Calculations on P63/mmc Mo2GaC(0001) on I-42d MgGeP2(110) with r2SCAN+rVV10 yield a shortest distance across of 2.40 Å and an interface dipole of 0.406 eV.